HfZrNb2Sn2 (Fmm2) | PBEsol+DMFT | max. long-lived d moment (PM state): 0.113 μB | largest instantaneous d-electron local moment: 1.725 μB | effective mass enhancement: 1.063
Mn2IrGa (P4/mmm), Zn substituting for Ga, 1 in 8 | PBEsol+DMFT (remark: not the ground state) | max. long-lived d moment (PM state): 2.953 μB | largest instantaneous d-electron local moment: 3.250 μB
indium nickel selenide (In7NiSe8) (P3m1), close pair | PBEsol+DMFT | max. long-lived d moment (PM state): 0.818 μB | largest instantaneous d-electron local moment: 1.045 μB
delta-titanium nitride, lithium substitutional on titanium (LiTi), 1 in 16 | PBEsol+DMFT | max. long-lived d moment (PM state): 0.094 μB | largest instantaneous d-electron local moment: 1.413 μB
Ta2WMoP4 (P-6m2) | PBEsol+DMFT | max. long-lived d moment (PM state): 0.069 μB | largest instantaneous d-electron local moment: 1.735 μB
strontium iron selenide (SrFe2Se4) (I4/m) | PBEsol+DMFT | max. long-lived d moment (PM state): 2.378 μB | largest instantaneous d-electron local moment: 2.703 μB
hafnium zirconium niobium nitride (Hf2ZrNbN4) (P4/mmm), neutral niobium vacancy defect (VNb), 32-atom cell | PBEsol+DMFT | max. long-lived d moment (PM state): 0.174 μB | largest instantaneous d-electron local moment: 1.616 μB
hafnium iron phosphide (Hf2Fe12P7) (P-6), zirconium substitutional on hafnium (ZrHf) (18-fold site), 1 in 4 | PBEsol+DMFT | max. long-lived d moment (PM state): 0.447 μB | largest instantaneous d-electron local moment: 1.808 μB
Ti2W3 (R-3m), (0001) surface, 9.1 Å film | PBEsol+DMFT | max. long-lived d moment (PM state): 0.344 μB | largest instantaneous d-electron local moment: 1.667 μB | effective mass enhancement: 1.159
FeGeOS (010) surface (P2_12_12_1), 7.2 Å film | PBEsol+DMFT | max. long-lived d moment (PM state): 2.494 μB | largest instantaneous d-electron local moment: 2.734 μB
potassium technetium chloride (KTcCl3) (Cc) | PBEsol+DMFT | max. long-lived d moment (PM state): 0.000 μB | largest instantaneous d-electron local moment: 1.530 μB
Ir2CoNiAl4 (P4/mmm), neutral Al-on-Ni antisite, 32-atom cell | PBEsol+DMFT | max. long-lived d moment (PM state): 0.359 μB | largest instantaneous d-electron local moment: 1.373 μB
Sc4CoZnGa2 intermetallic (R-3m), silver substitutional on zinc (AgZn), 1 in 4 | PBEsol+DMFT | max. long-lived d moment (PM state): 0.930 μB | largest instantaneous d-electron local moment: 1.633 μB
neodymium nickel phosphide (NdNi2P2) (I4/mmm), calcium substitutional on neodymium (CaNd), 1 in 5 | PBEsol+DMFT | max. long-lived d moment (PM state): 0.045 μB | largest instantaneous d-electron local moment: 0.973 μB
scandium palladium silicide (ScPdSi) (Pnma) | PBEsol+DMFT | max. long-lived d moment (PM state): 0.010 μB | largest instantaneous d-electron local moment: 0.776 μB | effective mass enhancement: 1.008
Hf2MnIr intermetallic (Fm-3m) | PBEsol+DMFT | max. long-lived d moment (PM state): 0.125 μB | largest instantaneous d-electron local moment: 1.728 μB